Relaxed structures from a DFT study of these cases:
- a regular Si-Si bond with added H near the interface of SiO2 on Si0.75Ge0.25(001) strained to Si
- a regular Si-Si bond near the interface of SiO2 on Si0.75Ge0.25(001) strained to Si

They can include metastable forms and reference structures, such as a clean host or a free molecule. Learned potentials proposed many of the starting structures, and made any amorphous part.

A periodic cell (Ge20H7O69Si113, charge +1), relaxed in r2SCAN:
209
Lattice="10.8886 0 0 0 10.8886 0 0.5327 0.1803 30.2467" pbc="T T T"
O 8.339 2.714 0.246
O 2.825 8.2 0.154
Si 4.407 4.118 0.634
Si 1.667 7.105 0.591
Si 3.943 9.324 0.628
Si 1.291 1.281 0.706
Si 9.15 9.105 0.743
Si 7.26 1.571 0.756
Si 9.456 3.783 0.83
Si 7.462 7.381 0.753
Si 2.821 5.42 1.843
Si 5.592 8.208 1.934
Si 2.837 0.045 1.967
Si 5.693 2.775 2.047
Si 8.334 5.529 1.958
Si 0.106 8.208 1.961
Si 8.302 10.854 2.087
Si 0.061 2.615 2.172
Si 4.217 6.781 3.249
Si 4.228 1.408 3.318
Si 1.513 4.076 3.314
Si 1.482 9.558 3.336
Si 7.014 4.156 3.387
Si 9.712 6.809 3.367
Si 6.864 9.555 3.399
Si 9.626 1.282 3.509
Si 2.885 8.178 4.643
Si 2.89 2.765 4.702
Ge 5.55 5.455 4.731
Si 8.311 8.192 4.699
Si 8.326 2.762 4.768
Ge 0.153 5.416 4.752
Ge 0.137 10.826 4.831
Ge 5.521 10.916 4.779
Ge 1.533 1.399 6.141
Si 4.209 4.087 6.14
Ge 1.552 6.839 6.117
Ge 6.961 6.845 6.136
Si 4.169 9.505 6.13
Ge 6.946 1.416 6.162
Si 9.677 4.063 6.17
Si 9.624 9.482 6.177
Si 0.142 2.73 7.548
Si 5.566 2.768 7.531
Si 8.322 5.436 7.512
Si 2.888 5.452 7.524
Si 0.133 8.16 7.515
Si 5.56 8.2 7.517
Si 2.859 10.877 7.521
Si 8.309 10.893 7.53
Si 4.201 1.395 8.849
Si 9.653 1.372 8.905
Si 1.536 4.074 8.878
Si 6.967 4.088 8.888
Si 4.22 6.835 8.896
Si 9.675 6.798 8.868
Si 1.492 9.516 8.877
Si 6.936 9.543 8.879
Si 8.32 8.172 10.201
Ge 5.544 10.931 10.241
Si 2.898 2.741 10.258
Si 8.316 2.75 10.28
Ge 5.589 5.444 10.276
Ge 11.035 5.412 10.255
Si 2.864 8.2 10.263
Ge 11.011 10.864 10.285
Si 9.616 9.477 11.638
Si 4.177 9.594 11.639
Ge 1.548 1.375 11.67
Ge 6.906 1.42 11.696
Si 4.234 4.073 11.678
Si 9.689 4.066 11.675
Ge 1.535 6.793 11.68
Ge 6.998 6.841 11.67
Si 5.588 8.287 12.938
Si 11.055 2.721 13.039
Si 10.956 8.111 13.008
Si 8.243 10.829 12.978
Si 2.942 5.423 13.076
Si 8.379 5.444 13.054
Si 2.868 10.897 13.118
Si 5.539 2.788 13.153
Si 9.627 1.287 14.244
Si 4.295 6.955 14.305
Si 1.442 9.428 14.325
Si 1.562 4.052 14.42
Si 7.045 4.114 14.449
Si 6.896 9.535 14.418
Si 4.204 1.391 14.547
Si 9.664 6.8 14.493
Si 10.904 10.746 15.586
Si 8.399 2.646 15.705
Ge 6.015 5.94 15.677
Si 2.837 8.151 15.71
Ge 11.094 5.408 15.823
Si 8.271 8.208 15.803
Si 2.95 2.847 15.95
Ge 5.596 10.91 15.905
H 4.734 5.034 16.032
O 1.05 0.908 16.318
Si 10.073 3.631 17.004
Si 7.3 1.168 17.149
Si 1.797 6.587 17.128
Si 3.967 9.623 17.099
Si 9.415 9.756 17.107
Si 3.992 4.421 17.219
Si 0.759 1.987 17.497
O 2.292 2.578 17.513
Ge 6.951 7.195 17.581
O 8.365 10.908 17.648
O 2.987 5.586 17.707
H 3.026 10.553 17.783
O 5.129 4.086 18.285
O 6.799 2.027 18.447
H 9.633 4.012 18.354
O 1.105 7.257 18.434
O 9.97 8.969 18.432
Si 5.317 8.589 18.648
O 11.137 1.169 18.786
Si 6.356 3.422 19.126
O 7.591 4.471 19.203
O 9.614 6.424 19.218
Si 10.639 7.696 19.195
Si 8.045 6.024 19.442
O 5.933 9.869 19.482
O 4.728 7.549 19.772
Si 10.887 1.246 20.386
O 5.789 3.143 20.585
O 9.3 1.191 20.748
O 11.056 8.167 20.676
O 0.648 2.634 20.861
O 4.635 0.808 21.014
O 7.764 6.35 21.01
Si 5.626 10.425 20.986
O 0.687 10.806 21.017
O 3.227 2.984 21.227
Si 4.541 7.681 21.389
Si 4.684 2.362 21.471
O 1.57 4.988 21.625
O 7.021 10.906 21.612
O 3.018 7.281 21.733
Si 10.928 9.457 21.651
Si 1.75 3.368 21.786
O 4.911 9.211 21.794
Si 8.58 0.257 21.878
O 9.341 9.716 21.877
O 5.511 6.676 22.186
Si 7.003 6.121 22.438
Si 2.31 6.083 22.564
O 6.98 4.554 22.864
O 5.195 2.547 22.992
O 0.781 9.173 23.043
O 8.745 0.969 23.306
O 1.48 2.831 23.278
O 3.46 5.253 23.341
O 7.665 6.977 23.636
O 1.321 6.694 23.673
Si 6.195 3.509 23.839
H 1.922 3.231 24.036
Si 0.644 8.06 24.208
O 9.991 7.749 24.473
O 7.192 2.564 24.681
Si 8.081 1.212 24.754
O 5.331 4.38 24.893
Si 3.905 5.127 24.884
Si 8.566 7.225 24.961
O 7.176 10.803 25.15
O 2.735 4.202 25.53
O 1.328 8.595 25.549
O 4.024 6.583 25.559
O 9.302 1.444 25.782
O 8.719 5.817 25.759
O 7.953 8.374 25.93
O 5.431 8.832 25.943
H 2.806 10.59 26.052
Si 6.872 9.562 26.16
O 0.748 2.698 26.388
Si 4.532 7.671 26.652
Si 2.133 9.442 26.669
Si 2.025 3.577 26.843
Si 10.15 2.248 26.892
O 9.354 3.624 27.236
Si 8.965 5.201 27.239
O 3.245 8.416 27.293
O 3.108 2.634 27.576
O 5.279 4.17 27.652
O 6.916 10.195 27.655
O 1.623 4.807 27.8
O 5.396 6.847 27.757
O 1.098 9.984 27.789
O 10.175 6.05 27.935
O 5.368 1.466 27.967
O 10.354 1.211 28.126
O 7.596 5.374 28.071
Si 4.561 2.837 28.25
Si 6.012 5.461 28.332
Si 6.15 0.254 28.72
Si 0.582 5.552 28.782
Si 11.023 10.783 28.811
O 9.914 9.756 29.411
O 1.387 6.754 29.504
O 5.099 10.22 29.539
H 7.711 7.33 29.564
O 7.223 0.956 29.697
O 4.416 3.13 29.84
O 10.932 4.471 29.848
O 5.755 5.383 29.938
H 2.341 2.398 29.955
O 0.954 0.341 30.128

A periodic cell (Ge20H7O69Si113, charge +1), relaxed in r2SCAN:
209
Lattice="10.8886 0 0 0 10.8886 0 0.5327 0.1803 30.2467" pbc="T T T"
O 2.82 8.187 0.158
O 8.331 2.7 0.252
Si 4.403 4.114 0.64
Si 1.66 7.095 0.598
Si 3.943 9.31 0.625
Si 1.284 1.266 0.712
Si 9.142 9.095 0.748
Si 7.251 1.557 0.76
Si 9.447 3.771 0.834
Si 7.455 7.367 0.762
Si 2.813 5.409 1.852
Si 5.583 8.192 1.943
Si 2.832 0.027 1.97
Si 8.323 5.513 1.968
Si 0.097 8.194 1.967
Si 5.683 2.76 2.052
Si 8.291 10.841 2.096
Si 0.051 2.6 2.176
Si 4.217 1.391 3.324
Si 1.502 4.06 3.319
Si 4.206 6.766 3.263
Si 1.474 9.542 3.344
Si 7.001 4.138 3.398
Si 9.702 6.794 3.375
Si 6.853 9.539 3.408
Si 9.617 1.268 3.517
Si 2.873 2.744 4.708
Ge 5.532 5.431 4.746
Si 2.871 8.158 4.658
Si 8.297 8.173 4.708
Si 8.312 2.742 4.781
Ge 0.138 5.396 4.76
Ge 0.125 10.808 4.84
Ge 5.507 10.895 4.789
Ge 1.534 6.815 6.13
Ge 6.944 6.826 6.145
Si 4.156 9.484 6.144
Ge 1.519 1.38 6.155
Ge 6.931 1.392 6.175
Si 9.661 4.046 6.182
Si 4.185 4.059 6.154
Si 9.611 9.461 6.187
Si 5.539 2.734 7.544
Si 2.862 5.422 7.541
Si 8.299 5.415 7.523
Si 11 8.133 7.529
Si 5.544 8.175 7.533
Si 2.841 10.852 7.534
Si 8.291 10.864 7.544
Si 11.012 2.71 7.562
Si 9.633 1.349 8.915
Si 4.184 1.355 8.875
Si 1.505 4.053 8.908
Si 6.933 4.065 8.889
Si 4.201 6.801 8.905
Si 9.645 6.778 8.886
Si 1.477 9.485 8.887
Si 6.922 9.513 8.902
Si 8.292 8.139 10.24
Si 2.881 2.714 10.275
Si 8.273 2.722 10.274
Ge 5.567 5.417 10.295
Ge 10.99 5.394 10.283
Si 2.845 8.158 10.272
Ge 10.988 10.828 10.287
Ge 5.527 10.884 10.275
Ge 1.528 1.334 11.671
Ge 6.882 1.401 11.713
Si 4.213 4.045 11.701
Si 9.601 4.055 11.68
Ge 1.506 6.772 11.698
Ge 6.963 6.804 11.715
Si 4.186 9.503 11.668
Si 9.598 9.458 11.66
Si 10.983 2.693 12.977
Si 10.942 8.102 13.037
Si 5.55 8.19 13.042
Si 8.215 10.806 12.994
Si 2.906 5.396 13.085
Si 8.298 5.398 13.127
Si 2.876 10.836 13.095
Si 5.539 2.781 13.181
Si 9.59 1.292 14.248
Si 1.476 4.013 14.347
Si 4.251 6.834 14.419
Si 1.467 9.404 14.356
Si 6.9 9.504 14.446
Si 4.254 1.301 14.521
Si 9.642 6.772 14.492
Si 6.952 4.112 14.583
Si 10.977 10.828 15.544
Si 2.513 2.36 15.685
Si 8.379 2.623 15.756
Ge 11.074 5.38 15.809
Si 2.814 8.102 15.771
Si 8.339 8.236 15.807
Ge 5.707 5.701 15.927
Ge 5.625 10.88 15.963
O 1.163 1.179 16.141
Si 10.037 3.663 17.051
Si 3.954 9.615 17.12
Si 9.548 9.764 17.091
Si 7.37 1.108 17.225
Si 1.797 6.476 17.151
O 2.392 2.711 17.325
Si 0.845 2.163 17.54
Ge 6.943 7.26 17.504
O 2.897 5.363 17.637
H 2.988 10.575 17.734
O 8.47 10.862 17.661
Si 4.484 5.015 17.794
O 5.064 3.513 18.119
H 9.626 4.03 18.414
O 10.136 8.957 18.381
O 1.114 7.092 18.491
O 7.012 1.894 18.607
O 0.452 1.184 18.748
Si 5.358 8.671 18.672
O 7.477 4.5 19.029
H 4.928 5.768 18.972
Si 6.371 3.297 19.085
O 9.553 6.438 19.18
Si 10.655 7.64 19.188
Si 7.967 6.038 19.357
O 5.995 9.953 19.486
O 4.718 7.724 19.843
Si 11.004 1.255 20.356
O 5.863 3.194 20.597
O 9.416 1.241 20.713
O 11.049 8.137 20.673
O 0.753 2.657 20.812
O 7.71 6.29 20.946
O 4.66 0.874 20.991
Si 5.684 10.516 20.985
O 0.751 10.783 20.967
O 3.296 3.082 21.193
Si 4.731 2.423 21.458
Si 4.586 7.801 21.461
O 7.079 0.16 21.57
O 1.626 5.059 21.605
Si 10.944 9.455 21.612
Si 8.647 0.328 21.837
Si 1.817 3.437 21.754
O 3.066 7.382 21.813
O 9.361 9.763 21.809
O 5.007 9.321 21.858
O 5.548 6.767 22.23
Si 7.024 6.141 22.418
Si 2.352 6.142 22.578
O 6.972 4.589 22.885
O 5.204 2.577 22.993
O 0.767 9.188 23.021
O 1.53 2.881 23.237
O 8.809 0.998 23.288
O 3.489 5.287 23.352
O 7.774 6.988 23.574
O 1.336 6.721 23.681
Si 6.205 3.527 23.849
H 1.948 3.279 24.009
Si 0.675 8.098 24.211
O 10.039 7.783 24.551
Si 8.106 1.216 24.727
O 7.215 2.567 24.661
O 5.336 4.375 24.919
Si 3.916 5.135 24.899
Si 8.596 7.233 24.95
O 7.197 10.802 25.111
O 2.733 4.212 25.527
O 1.41 8.67 25.507
O 4.031 6.586 25.583
O 9.309 1.438 25.779
O 8.72 5.822 25.751
O 7.936 8.37 25.903
O 5.426 8.845 25.941
Si 6.873 9.572 26.134
H 2.854 10.647 26.144
O 0.749 2.696 26.383
Si 4.54 7.682 26.667
Si 2.163 9.474 26.69
Si 2.023 3.579 26.838
Si 10.152 2.245 26.889
O 9.355 3.622 27.227
Si 8.964 5.2 27.23
O 3.255 8.426 27.314
O 3.108 2.637 27.572
O 6.918 10.214 27.627
O 5.273 4.176 27.662
O 1.617 4.801 27.802
O 5.406 6.858 27.772
O 1.083 9.97 27.791
O 10.172 6.046 27.934
O 5.36 1.466 27.98
O 10.354 1.209 28.126
O 7.596 5.37 28.065
Si 4.556 2.839 28.255
Si 6.014 5.464 28.339
Si 6.149 0.247 28.714
Si 0.574 5.544 28.785
Si 11.014 10.776 28.813
O 9.902 9.753 29.417
O 1.38 6.742 29.512
O 5.108 10.197 29.533
H 7.704 7.317 29.573
O 7.221 0.94 29.699
O 4.404 3.132 29.844
O 10.918 4.463 29.849
O 5.76 5.377 29.947
H 2.34 2.384 29.962
O 0.948 0.331 30.13

A periodic cell (Ge20H7O69Si113, charge +1), relaxed in r2SCAN:
209
Lattice="10.8886 0 0 0 10.8886 0 0.5327 0.1803 30.2467" pbc="T T T"
O 2.82 8.196 0.158
O 8.333 2.71 0.251
Si 4.404 4.113 0.633
Si 1.661 7.101 0.592
Si 3.941 9.319 0.626
Si 1.284 1.276 0.709
Si 9.144 9.1 0.74
Si 7.254 1.566 0.758
Si 9.449 3.778 0.834
Si 7.455 7.375 0.753
Si 2.813 5.412 1.842
Si 5.585 8.201 1.937
Si 2.831 0.038 1.968
Si 5.685 2.768 2.049
Si 8.324 5.523 1.962
Si 0.097 8.202 1.961
Si 8.294 10.847 2.088
Si 0.052 2.607 2.177
Si 4.205 6.771 3.248
Si 4.218 1.403 3.319
Si 1.503 4.071 3.314
Si 1.472 9.552 3.336
Si 7.002 4.149 3.391
Si 9.702 6.805 3.369
Si 6.855 9.549 3.401
Si 9.615 1.273 3.511
Si 2.872 8.166 4.64
Si 2.878 2.758 4.702
Ge 5.534 5.444 4.733
Si 8.3 8.186 4.702
Si 8.313 2.752 4.77
Ge 0.139 5.407 4.753
Ge 0.124 10.816 4.833
Ge 5.51 10.908 4.781
Ge 1.519 1.392 6.139
Si 4.193 4.076 6.146
Ge 1.536 6.831 6.118
Ge 6.944 6.838 6.132
Si 4.155 9.492 6.125
Ge 6.933 1.407 6.167
Si 9.661 4.055 6.17
Si 9.611 9.475 6.185
Si 11.011 2.719 7.547
Si 5.547 2.753 7.539
Si 2.868 5.443 7.527
Si 8.296 5.424 7.507
Si 11.005 8.148 7.522
Si 5.548 8.195 7.517
Si 2.84 10.859 7.51
Si 8.293 10.884 7.54
Si 4.187 1.358 8.842
Si 9.636 1.367 8.913
Si 1.513 4.064 8.878
Si 6.947 4.079 8.892
Si 4.205 6.829 8.892
Si 9.642 6.787 8.863
Si 1.474 9.511 8.879
Si 6.919 9.533 8.891
Si 2.867 2.698 10.231
Ge 10.982 5.387 10.248
Si 8.298 8.159 10.215
Si 8.295 2.744 10.287
Ge 5.569 5.444 10.279
Si 2.864 8.205 10.258
Ge 5.528 10.913 10.264
Ge 10.989 10.851 10.292
Si 4.233 4.007 11.635
Ge 1.469 6.831 11.63
Ge 1.528 1.358 11.677
Ge 6.887 1.422 11.707
Si 9.647 4.058 11.705
Ge 6.99 6.814 11.692
Si 9.592 9.47 11.651
Si 4.158 9.581 11.677
Si 2.683 5.217 12.865
Si 11.004 2.682 13.041
Si 10.93 8.112 13.03
Si 5.608 8.282 12.957
Si 8.22 10.827 12.989
Si 8.345 5.433 13.108
Si 2.864 10.913 13.141
Si 5.535 2.789 13.181
H 3.709 5.92 13.9
Si 9.592 1.272 14.274
Si 1.427 9.443 14.321
Si 1.488 3.997 14.444
Si 6.987 4.147 14.517
Si 9.646 6.805 14.518
Si 6.896 9.546 14.463
Si 4.19 1.42 14.573
Si 4.501 7.148 14.607
Si 10.908 10.757 15.61
Si 8.38 2.657 15.721
Ge 11.086 5.421 15.842
Si 2.789 8.221 15.777
Si 8.288 8.231 15.831
Ge 5.857 5.748 15.947
Ge 5.586 10.936 15.937
Si 3.037 2.975 15.953
O 1.085 0.908 16.3
Si 10.081 3.62 17.009
Si 4.219 4.608 17.103
Si 9.439 9.764 17.128
Si 7.315 1.174 17.186
Si 1.822 6.574 17.152
Si 3.964 9.665 17.165
Si 0.822 2.009 17.466
O 2.328 2.64 17.452
Ge 6.992 7.216 17.576
O 3.04 5.609 17.665
O 8.384 10.912 17.669
H 3.054 10.601 17.88
O 5.031 3.962 18.351
H 9.644 3.989 18.366
O 10.004 8.964 18.441
O 6.829 2.022 18.487
O 1.117 7.223 18.459
Si 5.356 8.588 18.657
O 11.216 1.2 18.773
Si 6.331 3.418 19.143
O 7.551 4.497 19.168
O 9.621 6.416 19.229
Si 10.651 7.681 19.21
Si 8.041 6.035 19.439
O 5.954 9.882 19.485
O 4.768 7.548 19.784
Si 10.936 1.254 20.37
O 5.846 3.137 20.636
O 9.346 1.199 20.73
O 11.067 8.161 20.69
O 0.685 2.638 20.869
O 4.656 0.812 21.035
O 7.775 6.336 21.016
Si 5.653 10.435 20.99
O 0.721 10.802 20.996
O 3.262 2.995 21.254
Si 4.574 7.686 21.399
Si 4.716 2.366 21.496
O 1.597 4.999 21.625
Si 10.952 9.465 21.647
O 7.053 10.924 21.598
O 3.047 7.293 21.741
Si 1.781 3.379 21.793
O 4.952 9.215 21.801
Si 8.611 0.281 21.865
O 9.368 9.738 21.881
O 5.531 6.678 22.207
Si 7.024 6.119 22.448
Si 2.335 6.093 22.564
O 7.001 4.558 22.893
O 5.212 2.543 23.025
O 0.8 9.185 23.045
O 8.757 0.999 23.294
O 1.494 2.851 23.287
O 3.478 5.26 23.351
O 7.696 6.985 23.635
O 1.342 6.706 23.671
Si 6.212 3.512 23.862
H 1.944 3.246 24.042
Si 0.667 8.071 24.208
O 10.018 7.755 24.491
Si 8.097 1.216 24.748
O 7.209 2.569 24.709
O 5.344 4.385 24.913
Si 3.918 5.132 24.893
Si 8.588 7.23 24.964
O 7.197 10.8 25.141
O 2.746 4.21 25.541
O 1.357 8.608 25.546
O 4.032 6.588 25.569
O 9.32 1.433 25.779
O 8.729 5.818 25.761
O 7.97 8.375 25.935
O 5.447 8.832 25.944
H 2.818 10.609 26.077
Si 6.888 9.563 26.155
O 0.755 2.699 26.389
Si 4.545 7.676 26.657
Si 2.148 9.45 26.676
Si 2.03 3.578 26.845
Si 10.158 2.244 26.889
O 9.358 3.617 27.235
Si 8.967 5.195 27.237
O 3.262 8.427 27.302
O 3.109 2.629 27.58
O 5.278 4.168 27.66
O 6.924 10.2 27.651
O 1.625 4.8 27.811
O 5.404 6.848 27.766
O 1.103 9.977 27.797
O 10.174 6.043 27.942
O 5.366 1.461 27.971
O 10.361 1.21 28.128
O 7.599 5.365 28.072
Si 4.561 2.832 28.252
Si 6.016 5.458 28.335
Si 6.152 0.249 28.717
Si 0.58 5.546 28.787
Si 11.024 10.778 28.812
O 9.911 9.753 29.411
O 1.382 6.752 29.507
O 5.104 10.211 29.539
H 7.702 7.323 29.566
O 7.221 0.951 29.699
O 4.413 3.122 29.844
O 10.931 4.47 29.86
O 5.757 5.378 29.943
H 2.336 2.396 29.96
O 0.949 0.334 30.135

A periodic cell (Ge20H7O69Si113, net moment 1 μB), relaxed in r2SCAN:
209
Lattice="10.8886 0 0 0 10.8886 0 0.5327 0.1803 30.2467" pbc="T T T"
O 2.804 8.176 0.143
O 8.323 2.687 0.237
Si 4.385 4.11 0.65
Si 1.647 7.085 0.593
Si 3.925 9.299 0.613
Si 1.256 1.253 0.716
Si 7.43 7.345 0.728
Si 9.113 9.078 0.708
Si 7.234 1.556 0.754
Si 9.441 3.748 0.831
Si 2.782 5.392 1.841
Si 8.295 5.49 1.94
Si 0.062 8.175 1.939
Si 5.558 8.162 1.918
Si 5.658 2.739 2.042
Si 2.801 10.89 1.958
Si 8.259 10.813 2.068
Si 10.912 2.572 2.184
Si 4.175 6.736 3.242
Si 4.189 1.362 3.303
Si 1.474 4.038 3.306
Si 9.67 6.769 3.347
Si 1.437 9.51 3.322
Si 6.975 4.11 3.378
Si 6.823 9.509 3.381
Si 9.58 1.226 3.5
Si 2.827 8.116 4.63
Si 2.839 2.708 4.681
Ge 0.094 5.363 4.735
Ge 5.483 5.38 4.716
Si 8.255 8.133 4.68
Si 8.269 2.697 4.755
Ge 10.968 10.759 4.82
Ge 5.467 10.854 4.762
Ge 1.48 1.341 6.108
Si 4.141 4.006 6.14
Si 9.617 3.999 6.146
Ge 1.49 6.775 6.106
Ge 6.891 6.773 6.094
Si 4.11 9.439 6.107
Ge 6.887 1.345 6.15
Si 9.563 9.412 6.168
Si 5.488 2.667 7.53
Si 10.965 2.652 7.513
Si 2.802 5.367 7.516
Si 8.229 5.355 7.468
Si 5.488 8.107 7.479
Si 10.946 8.078 7.508
Si 2.786 10.805 7.485
Si 8.233 10.809 7.522
Si 4.13 1.268 8.848
Si 9.563 6.707 8.829
Si 1.418 9.457 8.843
Si 9.593 1.296 8.871
Si 1.438 3.986 8.87
Si 6.886 4.006 8.858
Si 4.144 6.75 8.865
Si 6.858 9.425 8.851
Si 2.815 2.635 10.221
Si 8.233 2.651 10.231
Ge 10.863 5.297 10.219
Ge 5.508 5.359 10.248
Si 2.775 8.12 10.21
Si 8.235 8.072 10.2
Ge 5.44 10.736 10.235
Ge 10.925 10.778 10.265
Ge 1.355 6.747 11.54
Ge 6.861 1.24 11.582
Ge 1.47 1.277 11.647
Si 4.151 3.967 11.62
Si 9.535 9.385 11.629
Si 9.526 3.969 11.695
Ge 6.906 6.743 11.676
Si 4.091 9.395 11.692
Si 2.733 5.373 12.851
Si 5.508 2.582 12.979
Si 10.937 2.618 12.992
Si 10.861 8.024 13.004
Si 8.158 10.706 12.979
Si 8.199 5.343 13.123
Si 5.482 8.059 13.057
Si 2.768 10.758 13.09
Si 9.574 1.162 14.236
Si 1.423 4.054 14.247
Si 4.084 6.621 14.279
Si 4.146 1.282 14.4
Si 6.854 3.884 14.411
Si 1.361 9.314 14.358
Si 9.547 6.732 14.501
Si 6.791 9.442 14.455
Si 3.092 3.035 15.541
Ge 4.897 4.715 15.495
Si 10.89 10.705 15.647
Si 8.378 2.572 15.652
Si 2.821 8.023 15.681
Ge 11.047 5.384 15.784
Si 8.211 8.173 15.841
Ge 5.518 10.909 15.899
O 1.12 0.844 16.278
Si 10.105 3.552 16.921
Si 7.238 1.215 17.146
O 2.503 2.748 17.096
Si 1.742 6.55 17.137
Si 3.969 9.506 17.073
Si 9.336 9.781 17.153
Si 1.01 2.08 17.323
Si 4.43 5.36 17.657
H 2.956 10.373 17.74
O 8.282 10.942 17.691
O 2.805 5.492 17.821
H 4.932 6.734 17.816
Ge 7.128 7.408 17.823
H 9.657 3.896 18.285
O 6.736 2.216 18.35
O 1.082 7.384 18.363
O 9.926 9.047 18.5
O 5.119 4.354 18.715
Si 5.391 8.712 18.728
O 0.646 1.407 18.762
Si 6.431 3.547 19.227
Si 10.675 7.793 19.218
O 7.71 4.553 19.29
O 9.74 6.462 19.328
Si 8.157 6.112 19.544
O 5.746 10.128 19.49
O 4.855 7.71 19.928
Si 11.111 1.417 20.325
O 9.503 1.366 20.66
O 6.04 3.077 20.71
O 11.169 8.307 20.669
O 0.812 2.798 20.888
Si 5.686 10.593 21.039
O 0.835 10.944 20.984
O 7.896 6.402 21.125
O 3.408 3.203 21.218
O 4.645 0.912 21.261
O 7.156 0.226 21.415
Si 4.713 7.833 21.534
Si 4.802 2.49 21.566
O 1.723 5.17 21.629
Si 11.03 9.614 21.614
Si 8.699 0.458 21.761
Si 1.921 3.548 21.778
O 9.446 9.91 21.814
O 3.178 7.48 21.897
O 5.17 9.339 21.94
O 5.638 6.773 22.318
Si 7.136 6.216 22.539
Si 2.427 6.241 22.619
O 7.105 4.661 23.006
O 0.81 9.309 23.043
O 5.226 2.73 23.106
O 8.743 1.14 23.225
O 1.661 2.988 23.267
O 3.534 5.365 23.416
O 1.38 6.827 23.69
O 7.832 7.108 23.69
Si 6.271 3.632 23.948
H 2.119 3.363 24.026
Si 0.746 8.212 24.224
O 10.13 7.886 24.649
Si 8.116 1.266 24.705
O 7.226 2.621 24.77
O 5.419 4.525 24.998
Si 3.957 5.203 24.956
Si 8.688 7.324 25.04
O 7.235 10.826 25.087
O 1.539 8.783 25.49
O 2.805 4.223 25.559
O 9.353 1.441 25.73
O 3.991 6.647 25.658
O 8.789 5.885 25.793
O 5.491 8.846 25.93
O 8.025 8.446 26.006
Si 6.915 9.617 26.138
H 2.906 10.773 26.24
O 0.762 2.708 26.343
Si 4.575 7.736 26.702
Si 2.228 9.565 26.721
Si 2.022 3.593 26.827
Si 10.17 2.253 26.854
O 9.373 3.628 27.203
Si 8.963 5.201 27.25
O 3.328 8.534 27.358
O 3.063 2.639 27.603
O 6.906 10.274 27.619
O 5.208 4.201 27.678
O 1.575 4.819 27.766
O 5.427 6.887 27.801
O 1.097 9.99 27.8
O 5.322 1.485 27.98
O 7.565 5.322 28.041
O 10.129 6.043 28.02
O 10.359 1.219 28.095
Si 4.515 2.852 28.27
Si 5.995 5.466 28.348
Si 6.119 0.273 28.713
Si 0.564 5.529 28.803
Si 10.996 10.784 28.801
O 9.878 9.752 29.378
O 1.383 6.73 29.501
H 7.677 7.295 29.541
O 5.093 10.202 29.526
O 7.194 0.964 29.687
O 4.373 3.131 29.858
O 10.953 4.425 29.866
H 2.314 2.366 29.965
O 5.753 5.367 29.956
O 0.896 0.333 30.138
